Calculated properties

compound	symmetry	case	method	remark	calculated band gap [eV]
Sn5SSe4	I4/mmm	-	LDA (VWN)	-	0.0
B6Sb5P	P31m, #157	-	HSE06 hybrid DFT	-	1.3
LaNbS4	I41/a	-	B3LYP	-	2.5
LaYTl2S4	P2/m	+1.6% biaxial strain in the (001) plane	r2SCAN meta-GGA	-	2.0
Pt8Ni2ZnHg	I4/mmm, #139	-	vdW-DF2	-	0.0
ZrCu2Ga	P6_3/mmc, #194	with the lattice vectors of ZrCu2Sn	DFT (PBEsol)	-	0.0
RbKMg2As2	P4mm, #99	with the lattice vectors of RbKMg2P2	HSE06 hybrid DFT	-	2.1
VIr	P21/m	-	SOGGA11	-	0.0
B5N2P2As	I-4m2, #119	-	r2SCAN50	-	3.5
SrMn2Bi2	P-3m1, #164	-	PBEsol+DMFT	not the ground state	0.0
KGaC	P6_3/mmc, #194	-	HSE06 hybrid DFT	-	0.7
YTiGe	P4/nmm, #129	with the lattice vectors of YZrGe	HSE06 hybrid DFT	-	0.0